First-principles data

With PBEsol, we obtain for Co [#194] (shear plane (0001), shear direction [2-1-10], remaining stresses zero) (remark: past the first instability in PBEsol) a total magnetic moment per 2-atom cell at 12.2% shear strain of 3.18 Bohr magnetons, a total magnetic moment per 2-atom cell at 14% shear strain of 3.19 Bohr magnetons, a total magnetic moment per 2-atom cell at 14.9% shear strain of 3.19 Bohr magnetons, a total magnetic moment per 2-atom cell at 16.2% shear strain of 3.2 Bohr magnetons and a total magnetic moment per 2-atom cell at 17.5% shear strain of 3.21 Bohr magnetons.